Within r2SCAN+rVV10, AgCdAlTe3 [Cm] is found to have a calculated E_gap of 0.9 eV. BiSbSe3 [Pmn21] was studied in r2SCAN+D4, where its volume equals 28 Å³ per atom. HfSiC2 [P63mc] was studied in DFT (PBEsol), where its harmonic mean of the directional hole effective masses equals 0.395 m₀, its G_Hill equals 55.20 GPa, its VRH-averaged elastic modulus E equals 149.5 GPa, its elastic stiffness coefficient c11 equals 287.2 GPa and its elastic stiffness coefficient c12 equals 99.52 GPa. Within DFT-LDA, ordered W0.5Mo0.5Rh [P4/mmm] is found to have an average DOS within approximately ±0.2 eV of the Fermi level of 0.469 states/eV per atom and a Fermi-surface average of vF of 7.322 10⁵ m/s. Within SCAN, AuCuZnAl [P4mm] is found to have a volume of 14 Å³ per atom. WIrCu [P4/nmm] (on the lattice of RuIrCu) was studied in HISS+SOC, where its calculated E_gap equals 0.0 eV. TiHfNi [Fmmm] was studied in AM05 (remark: doubtful: it includes the strain energy of another functional's geometry), where its ΔEf equals -0.3 eV/atom. AgAuSn8 [C222] was studied in hybrid DFT (HSE06), where its volume equals 25 Å³ per atom. Within HSE06+D3(BJ), TaWSe3Te [P3m1] is found to have a volume of 21 Å³ per atom. RaAu2Br6 [Immm] was studied in hybrid DFT (HSE06) (remark: doubtful: it relaxed to a cell whose proportions differ from the given one's by over 8%), where its calculated E_gap equals 0.0 eV. Within PET-OMat-S (machine-learned potential), Mo2Nb2CN3 [Pmm2] is found to have a ΔEf of -0.8 eV/atom. Within PET-MAD-S 1.6 (machine-learned potential), ScGaCu2O4 [P-6m2] (2 + 2 superlattice) is found to have a κl,avg (300 K) of 12.62 W/(m K), a lattice thermal conductivity perpendicular to the c axis at 300 K of 9.931 W/(m K), a phonon thermal conductivity along the c-axis at 300 K of 17.99 W/(m K) and an average κL at 300 K (isotopically pure) of 12.75 W/(m K). Ga2BAlN3P [Pm] was studied in DFT (r2SCAN) (remark: without LO-TO splitting), where its top zone-centre optical mode equals 843 cm-1. Within r2SCAN+rVV10, ordered Mg0.375Zn0.625O [P3m1] is found to have a volume of 12 Å³ per atom. TiGeSi [P4/mmm] was studied in HISS+SOC, where its calculated E_gap equals 0.0 eV. Within PET-OMAD-S (machine-learned potential), ordered Sc0.5Ga0.5N [Cm] (+2% uniaxial strain along [010]) is found to have an elastic strain energy of 2.657 meV atom⁻¹ and a stress along the uniaxial loading direction (positive for tension) of 3.382 GPa.